DFT results

crystal; symmetry; theory; result
Bi5La8Te; I-4, tetragonal; r2SCAN+rVV10; "5d orbital population per La atom (occupied states) 2.2; DOS-weighted average of E − EF over occupied La 5d states -2.00 eV; 4f orbital population per La atom (occupied states) 0.1; DOS-weighted average of E − EF over occupied La 4f states -1.63 eV; 6s orbital population per Bi atom (occupied states) 1.6; DOS-weighted average of E − EF over occupied Bi 6s states -10.91 eV"
NiCuP2O7; C2, monoclinic; r2SCAN+U shifted to the HSE06 gap; "threshold energy for direct absorption of 1 per micrometer 3.51 eV; calculated absorption edge offset above Eg 0.01 eV; threshold energy for direct absorption of 10 per micrometer 3.64 eV; direct absorption coefficient at 589 nm 0.00 per μm; ideal PCE at 0.5 μm absorber thickness (direct transitions only) 1.2 %"
AcDy2Na3Te6; C2/m, monoclinic; r2SCAN+rVV10 shifted to the HSE06 gap; "refractive index n (λ → ∞) 2.57; optical permittivity ε_opt 6.58; refractive index at 589 nm 2.86; static electronic birefringence 0.141; birefringence at 589 nm 0.237; threshold energy for direct absorption of 1 per micrometer 2.77 eV"
ZnCs3I5; Pnma, orthorhombic; r2SCAN+rVV10 shifted to the HSE06 gap; "refractive index at 589 nm for light polarized along a 1.89; refractive index nb at 589 nm 1.91; refractive index along the c axis at 589 nm 1.90"
UTi3S8; C2/m; r2SCAN+rVV10; "6d orbital population per U atom (occupied states) 2.7; 5f orbital population per U atom (occupied states) 2.9; DOS-weighted average of E − EF over occupied U 5f states -1.28 eV; 3d orbital population per Ti atom (occupied states) 2.6; 3p orbital population per S atom (occupied states) 4.5; DOS-weighted average of E − EF over occupied S 3p states -3.28 eV"
C14H12CoN2O10; P-1, triclinic; r2SCAN+rVV10; Curie–Weiss θ -0.96 K
VSb2; I4/mcm; r2SCAN meta-GGA; "average atomic basin volume of vanadium from Bader analysis 12.4 Å3; average atomic basin volume of antimony from Bader analysis 25.9 Å3"
SnAg2NaCl8; P2/m, monoclinic; r2SCAN+rVV10; E_f -1.10 eV/atom
PdSc3O; Cmcm, orthorhombic; r2SCAN meta-GGA; "reflectivity (450 nm) 34 %; reflectivity (550 nm) 49 %; reflectivity (633 nm) 59 %; reflectivity (650 nm) 58 %"
Cr3LiFr2F12; R-3m, rhombohedral; r2SCAN+U; "3d orbital population per Cr atom (occupied states) 3.9; DOS-weighted average of E − E_VBM over occupied Cr 3d states -2.24 eV; 2p orbital population per F atom (occupied states) 5.7; DOS-weighted average of E − E_VBM over occupied F 2p states -3.68 eV"
InScFr2F6; Fm-3m, cubic; r2SCAN meta-GGA; E_f -3.27 eV/atom
Al2BiSe4; P4/nnc, tetragonal; r2SCAN+rVV10; "6s orbital population per Bi atom (occupied states) 1.9; DOS-weighted average of E − E_VBM over occupied Bi 6s states -9.65 eV; 6p orbital population per Bi atom (occupied states) 2.5; DOS-weighted average of E − E_VBM over occupied Bi 6p states -2.23 eV; 3p orbital population per Al atom (occupied states) 1.7; 4p orbital population per Se atom (occupied states) 4.6"